{"formula": "Mo0.375In0.625N", "sg": "P63mc, no. 186", "case": "substitutionally disordered alloy", "xc": "DFT-r2SCAN", "remark": "The cell didn't keep the structure that is given, since its atoms moved up to 1.7 Å from their sites and it was strained by 5%, so its values are those of a distorted form", "mean lengths of the given structures bonds (In–N) [Å]": 2.32, "mean lengths of the given structures bonds (Mo–N) [Å]": 2.03}
{"formula": "Ba0.905Sr0.095TiO3", "sg": "Pm-3m, no. 221", "case": "substitutionally disordered alloy", "xc": "DFT-r2SCAN", "remark": "The cell didn't keep the structure that is given, since the atoms of one kind of site moved 0.14 Å together, so its values are those of a distorted form", "mean lengths of the given structures bonds (Sr–O) [Å]": 2.81, "mean lengths of the given structures bonds (Ba–O) [Å]": 2.84}
{"formula": "Ga0.733Bi1.267Te3", "sg": "R-3m, no. 166", "case": "substitutionally disordered alloy", "xc": "r²SCAN+rVV10", "remark": "The cell didn't keep the structure that is given, since its atoms moved up to 1.1 Å from their sites, so its values are those of a distorted form", "mean lengths of the given structures bonds (Bi–Te) [Å]": 3.17, "mean lengths of the given structures bonds (Ga–Te) [Å]": 3.13}
{"formula": "Pb0.257Zn0.743Se", "sg": "F-43m, no. 216", "case": "substitutionally disordered alloy", "xc": "DFT-r2SCAN", "remark": "The cell didn't keep the structure that is given, since its atoms moved up to 1.6 Å from their sites and it was strained by 9%, so its values are those of a distorted form", "mean lengths of the given structures bonds (Zn–Se) [Å]": 2.51, "mean lengths of the given structures bonds (Pb–Se) [Å]": 2.98}